DFT results

sodium tantalum niobium oxide Na2TaNbO6 in C2/c, #15 by DFT-PBE (remark: doubtful) → electron band mass 2.50 m_e
AgHgAsS3 in Cc by r2SCAN+D3(BJ) → electron band mass 0.63 m_e
Y2Sc2InGa2N7 in Imm2, #44 by DFT-PBE (remark: doubtful) → electron band mass 0.36 m_e
titanium oxide TiO2 in P3_221, #154 by DFT (LDA) → electron band mass 1.77 m_e; vs experiment: TiO2 (anatase, I41/amd): electron mass = 1 m_e (approximate)
magnesium zinc oxide MgZnO2 in P-3m1, #164, +1.2% [11-20] uniaxial strain by r2SCAN+D3(BJ)-ATM → electron band mass 0.34 m_e
HfZrSi2O8 in I-4m2, #119, biaxially strained by -4.5% in the (110) plane by DFT-PBEsol → electron band mass 1.60 m_e
lead titanium tin oxide Pb2TiSnO6 in Pmm2, #25, biaxially strained by +0.75% in the (001) plane by DFT-PBEsol → electron band mass 0.58 m_e
gallium aluminum phosphide Ga3AlP4 in P3m1, #156, -2% [0001] uniaxial strain by DFT (LDA) → electron band mass 0.17 m_e